vdW-DF2 run on BCl3/Cu(100), clean surface, 0.99 intact molecules per nm² finished: shortest B-Cu bond length between adsorbate and surface = 2.35 Å